Compound  Symmetry  System  Functional  Remark  Result
zinc-blende GaP  F-43m  Cd on Ga's site next to O on P's site, charge 0, atom: Cd with 3 P at 2.50 Å and 1 O at 2.59 Å, part of the defect  HSE06 ΔSCF on r2SCAN geometries  such values missed their lab check, which had only other elements; one k-point can split like atoms by about 0.3 eV  Cd 3d XPS chemical shift vs. Cd on the Ga site (q = -1) 0.85 eV
indium phosphide  -  Cd substitutional on In paired with a Sn substitutional on In, charge 0, atom: Cd with 4 P at 2.54 to 2.58 Å, part of the defect  PBEsol ΔSCF on r2SCAN geometries  such values missed their lab check, which had only other elements; one k-point can split like atoms by about 0.3 eV  Cd 3d XPS chemical shift vs. Cd on the In site (q = -1) 0.28 eV